| formula | space group | method | mean Bader basin volume (Zr) [Å³] | mean Bader basin volume (Ti) [Å³] | mean Bader basin volume (Co) [Å³] |
|---|---|---|---|---|---|
| ZrTiCo2 | Cmcm | DFT (r2SCAN) | 13.8 | 10.6 | 17.8 |